{"compound": "Mn-doped 2H-WSe2 (P63/mmc) with 4.17% of W sites substituted (6.7×10²⁰ cm⁻³)", "system": "bulk layered crystal, periodic array of neutral dopants, at the undoped r2SCAN+rVV10 lattice, site symmetry mm2, no spin-orbit coupling", "method": "TASK on r²SCAN+rVV10 geometries", "remark": "not checked against measurements; another form is close in energy, and other methods may prefer it; the valence band edge is ill-defined", "shift of the lowest majority-spin VBM-derived level upon doping [eV]": -0.200, "spectral weight of the lowest level of the split valence band edge (majority spin) [%]": 63, "doping-induced energy shift of the second-lowest VBM sublevel, majority spin [eV]": 0.288, "spectral weight of the second-lowest majority-spin level derived from the valence-band edge [%]": 21, "majority-spin doping shift of the third-lowest VBM split level [eV]": 0.722, "third-lowest split VB-edge level spectral weight, majority spin [%]": 12}
{"compound": "Si3Ge (P-4m2) doped with magnesium to 7.5×10²⁰ cm⁻³ (2.08% of the silicon sites)", "system": "ordered alloy, periodic array of neutral dopants, site beside 2 Si and 2 Ge, at the undoped r2SCAN lattice, site symmetry mm2, no spin-orbit coupling", "method": "LAK on r²SCAN geometries", "remark": "not checked against measurements; its carriers are neither clearly free nor bound; the valence band edge is ill-defined", "change in energy with doping of the lowest level split from the top of the valence band, for minority spin [eV]": -0.553, "host VBM character of the lowest VBM-derived minority-spin level [%]": 14, "energy of the second-lowest minority-spin VBM-derived level relative to the undoped VBM [eV]": -0.439, "spectral weight of the second-lowest-energy component of the split valence band maximum in the minority-spin channel [%]": 19, "shift of the third-lowest sublevel of the split valence band maximum upon doping, minority-spin channel [eV]": 0.337, "spectral weight, third-lowest split VBM level, minority spin [%]": 35}
{"compound": "Ce_Ti-doped cubic SrTiO3 (Pm-3m) at 12.5% Ti-site occupancy (2.1×10^21 cm^-3)", "system": "periodic array of neutral dopants, at the undoped r2SCAN lattice, no spin-orbit coupling", "method": "LAK on r²SCAN geometries", "remark": "not checked against measurements; forms that distort the whole host were lower", "valence band edge shift due to doping (lowest split component) [eV]": -0.197, "spectral weight carried by the lowest component of the split valence band maximum [%]": 9, "energy of the second-lowest VBM-derived level in the doped crystal relative to the undoped VBM [eV]": -0.090, "spectral weight (SW) of the second lowest of the levels split from the top of the valence band [%]": 89}
{"compound": "crystalline silicon (Fd-3m) with 3.9×10²⁰ cm⁻³ of indium impurities occupying 0.781% of the lattice sites", "system": "periodic array of neutral dopants, at the undoped r2SCAN lattice, no spin-orbit coupling", "method": "LAK on r²SCAN geometries", "remark": "not checked against measurements", "valence band edge shift due to doping (lowest split component) [eV]": -0.332, "spectral weight carried by the lowest component of the split valence band maximum [%]": 24, "energy of the second-lowest VBM-derived level in the doped crystal relative to the undoped VBM [eV]": 0.165, "spectral weight (SW) of the second lowest of the levels split from the top of the valence band [%]": 74}
{"compound": "Bi-doped GaN (P63mc, 6.25% of N sites substituted, 2.7×10²¹ cm⁻³)", "system": "periodic array of neutral dopants, at the undoped r2SCAN lattice, no spin-orbit coupling", "method": "TASK on r²SCAN geometries", "remark": "not checked against measurements", "valence band edge shift due to doping (lowest split component) [eV]": -0.702, "spectral weight carried by the lowest component of the split valence band maximum [%]": 9, "energy of the second-lowest VBM-derived level in the doped crystal relative to the undoped VBM [eV]": -0.198, "spectral weight (SW) of the second lowest of the levels split from the top of the valence band [%]": 63, "doping shift of the third-lowest level of the split valence-band edge [eV]": 2.662, "spectral weight of the third-lowest level into which the valence band edge splits [%]": 15}